Computed values

crystal  symmetry  case  functional  remark  result
bare W(110)  -  reaction MoOF4 → MoF4* + O* at a full inhibitor layer of aniline (bound by aniline → C6H6N* + ½ H2; 2.0 per nm²), 1.48 nm² cell  r2SCAN+rVV10  not checked against measurements  ΔETS (vs. separated reactants) -4.55 eV; ETS(inhibited) − ETS(uninhibited), each at its best site -0.28 eV; adsorbed-product state energy with respect to the isolated reactants -5.21 eV
GaN (wurtzite), Zn content 16.7% and Ta content 8.33% of cation sites  -  unstressed, disorder represented by a single Ga36Zn8Ta4N48 quasirandom cell  HSE  not checked against measurements  ε⊥^S (static, E ⊥ c) 10.23; static k value along c at fixed strain 11.55
melt-quenched TiN film of about 10 Å thickness between two fcc Al(111) crystals  -  lowest total energy of 3 small trial structures, bottom layer first, close-packed directions parallel, both leads aligned with one another  LAK + Landauer transport  the same calculation in r2SCAN missed its lab check on sharp joins of pure metals; a learned potential made the glass; the film has reacted with the leads  specific resistance 3.94 fΩ m²; ⟨R⟩, average electron reflection probability 84.4 %; conductance per area from the Landauer formula 0.2141 ×10¹⁵ S/m²
silicon carbide  No. 186  substitutional Sc on the Si site at the (3,1) single Shockley stacking fault on the (0001) plane, 4H, Zhdanov sequence towards the Si face, q = -1  r2SCAN (VASP)  not checked against measurements; uncertain by about 0.005 eV from the potential step across the fault  energy change on moving the guest from a bulk cubic site on its lower-energy side of the polar fault to the site nearest the fault plane (negative if bound) 0.223 eV; energy change on moving the guest from a bulk cubic site on its lower-energy side of the polar fault to the lowest-energy site near the fault (negative if bound) -0.045 eV
rutile TiO2  P42/mnm  Ir on Ti's site  HSE  -  dNN(Ir–O) at q = +3 1.87 angstrom; Δr(Ir) from the lattice site, q = +3 0.00 angstrom; dNN(Ir–O) at q = +2 1.89 angstrom; Δr(Ir) from the lattice site, q = +2 0.00 angstrom; dNN(Ir–O) at q = +1 1.91 angstrom; Δr(Ir) from the lattice site, q = +1 0.01 angstrom
bare β-Ga2O3(010)  -  reaction Ga* + 3 Hacnac(g) → Ga vacancy holding 3 H + Ga(acnac)3(g) (acnac = 4-iminopent-2-en-2-olate) at a top Ga atom (originally bonded to 3 O), 1.37 nm² cell  HSE06-D3(BJ)//r2SCAN+rVV10  r2SCAN+rVV10 missed its lab check on which materials etch; the surface is metastable, as it has a lower form  ΔE_overall per atom removed -3.39 eV
isolated system of one neutral potassium atom and one neutral molybdenum atom  -  classical trajectories on the repulsive branch of the lowest potential curve found, Mo impinging on stationary K, laboratory impact energy  scalar-relativistic r2SCAN  not checked against measurements  nuclear stopping cross section at 345 eV 579 eV Å²; nuclear stopping cross section at 1036 eV 1050 eV Å²; nuclear stopping cross section at 3454 eV 1820 eV Å²; nuclear stopping cross section at 10362 eV 2650 eV Å²
A15 Nb3Al  Pm-3n  r2SCAN structure  PBEsol + Boltzmann transport with a constant mean free path  the same calculation in r2SCAN missed its lab check; the lattice has imaginary phonons at 295 K in one or more functionals  ordinary RH at 295 K (low-field limit, negative if electron-like) -1.74 ×10⁻¹⁰ m³/C
amorphous SiOCN network in which 11% of the atoms are hydrogen (simulation cell Si40O40N18C10H14)  -  one CH4 molecule, at the diffusion bottleneck of one model cell, within a ring of 9 silicon, 6 nitrogen and 3 oxygen atoms, centred 1.74 Å from the nearest atom of the undistorted glass, with a closest contact of 1.84 Å between H and H  r2SCAN on r2SCAN+rVV10 geometries  not checked against measurements; the glass is a bond-switching model  permeation energy barrier ΔE_perm (top of the easiest pathway through the glass, with the free gas as zero) 1.52 eV; Ea for diffusion (highest transition state on the easiest route through the glass vs. the most stable site) 1.64 eV
monoclinic hafnium oxide  -  point defect Y_Hf, -1 charge state, 1 × 10²⁰ defects per cm³, excluding scattering by free carriers, isotropic average  PBEsol (partly with r2SCAN force constants) + T-matrix and Boltzmann transport  the same calculation in r2SCAN missed its lab check on dopants that give free carriers; the defect's scattering is probably a little low; the host's anharmonic force constants fit less well than usual  κL at 200 K 19.8 W/m·K; κL at 400 K 9.10 W/m·K; κL at 600 K 6.14 W/m·K
amorphous SiO2 on amorphous InGaZnO4  -  mean line of the regular Zn atoms inside the amorphous InGaZnO4 in a stack  r2SCAN ΔSCF on HSE06 geometries  one small model of the interface  EB(Zn 2p3/2) with respect to the VBM of a-InGaZnO4, calibrated with a single experimental peak 1019.91 eV
2-atom Bi nucleus on a Co(0001) substrate  -  most favorable lying-down configuration  RPBE  -  r_min(Bi-Bi) within the cluster 3.32 angstrom; shortest distance to a surface Co atom 2.64 angstrom; overall charge state of the cluster from Bader charge analysis 0.26 e; total Hirshfeld spin moment of the cluster 0.3 Bohr magnetons; adhesion energy of the cluster to the support, without cluster relaxation energy (positive = attractive) 4.73 eV